Simulation summary

| compound | symmetry | case | method | remark | result |
|---|---|---|---|---|---|
| YTaO4 | I-4m2 | - | GGA-PBEsol | - | lowest optical phonon at the zone centre (negative if imaginary) -37.04 cm⁻¹; mean electronic relative permittivity 4.470; long-wavelength refractive index (mean over directions) 2.114; birefringence (extraordinary less ordinary index) -0.109 |
| Al2 Au2 S1 Se3 | Pm, monoclinic | - | r2SCAN+rVV10+SOC | - | electron effective mass 0.41 m_e |
| NiPtAl2 | P4/mmm | +0.8% uniaxial strain along [001] | r2SCAN+rVV10 | - | volume 13.1 Å³/atom |
| As1 Ba1 H1 Hg1 | P4/nmm, tetragonal | - | r2SCAN meta-GGA | - | volume 23.1 Å³/atom |
| ordered K₁.₂₅Li₀.₇₅O | P4̄3m, cubic | - | r2SCAN meta-GGA | doubtful: the cell and its end members may not have kept one structure | energy of mixing from Li2O and K2O in the Fm-3m structure 346.0 meV/atom |
| Hf3ZrO8 | P-4m2 | -0.75% biaxial strain in the (100) plane | GGA-PBEsol | - | lowest optical phonon at the zone centre (negative if imaginary) 33.43 cm⁻¹ |
| As1 Br2 F1 Sr3 | P4/mmm, tetragonal | - | HSE06 hybrid DFT | - | bulk modulus 33 GPa |
| Al1 B1 Ga1 P3 | P3m1, trigonal | - | GGA-PBEsol | - | hole mass (harmonic mean over directions) 0.288 m_e; shear modulus (Hill average) 59.70 GPa; Young's modulus (Hill average) 149.3 GPa; elastic constant C11 175.5 GPa; elastic constant C12 54.99 GPa |
| Ba1 Br2 Mg1 O2 Pb1 | Cm, monoclinic | - | revM06 | - | theoretical band gap 5.52 eV |
| Nb5 Ru3 | P4/mmm, tetragonal | - | GGA-PBEsol | - | formation energy -0.15 eV/atom |
| CsLaS2 | R3m | - | DFT-LDA | - | theoretical band gap 2.47 eV |
| MnHfSb2 | P-3m1 | - | LAK | - | magnetic moment 1.07 μB/atom |
| Ge1 Si2 | I4̄m2, tetragonal | -2% (001) biaxial strain | GGA-PBEsol | - | energy relative to the unstrained cell 8.650 meV/atom; mean in-plane stress, positive in tension -3.361 GPa |
| Hf3 N1 V1 | Pm3̄m, cubic | using the Hf₃TiN cell parameters | MVS | - | density of states within about 0.2 eV of the Fermi level 0.668 states/eV per atom; spin polarisation near the Fermi level -18.32 %; largest spin moment on one atom 1.178 μB |
| Cu1 Hf1 In1 Mg1 | Imm2, orthorhombic | - | BEEF-vdW | - | volume 19.4 Å³/atom |
| B1 S3 Y1 | C2/m, monoclinic | - | PET-OMAD-S (machine-learned potential) | - | bulk modulus 77 GPa |
| Bi2 O2 Se1 | I4/mmm, tetragonal | P = 10 GPa | HSE06 hybrid DFT | - | theoretical smallest direct gap 2.255 eV |
| C4 Cr1 Nb3 | Pm3̄m, cubic | ε_biax = +2% in the (001) plane, all other strains zero | GGA-PBEsol | - | magnetic moment 0.26 μB/atom |
| Ba2 O6 Sc1 V1 | Fm3̄m, cubic | - | DFT-LDA | - | volume 12.5 Å³/atom |
| BaSr2In4O9 | R32 | - | GGA-PBEsol | without LO-TO splitting | highest zone-center phonon 649 cm-1 |
| Ba1 Cu2 S3 Se1 Si1 | P1, triclinic | - | AM05 | doubtful: it includes the strain energy of another functional's geometry | formation energy -0.84 eV/atom |
| Pb2 Pt1 Rh1 Ti2 | P6̄m2, hexagonal | using the Ti₂RhPtAl₂ cell parameters | PET-OMat-S (machine-learned potential) | without LO-TO splitting | highest zone-center phonon 316 cm-1 |
| Ag1 Al2 Ga1 Ir2 Ti3 | Amm2, orthorhombic | - | GAM | - | formation energy -0.46 eV/atom |
| GeSi5C2 | Amm2 | at 3 GPa | DFT-LDA | - | density of states within about 0.2 eV of the Fermi level 0.150 states/eV per atom |